Computed values

compound; space group; theory; remark; top zone-centre optical mode [cm^-1]
InScGaAlSe6; R3; SevenNet-0 (machine-learned potential); without LO-TO splitting; 270